NiAl (Pm-3m), N trapped at a vacancy of Al, N next to 2 Ni and 3 Al, one Ni atom moved from its own site to a site of Al by PBEsol on rescaled r2SCAN geometries (remark: not checked against measurements; the lone vacancy reconstructs, with one Ni atom moved from its own site to a site of Al) -> vacancy trapping energy of interstitial nitrogen neglecting zero-point energy (positive when trapping is favorable) 1.08 eV, energy released when the vacancy captures an interstitial N atom (positive if exothermic, with r²SCAN zero-point correction) 1.08 eV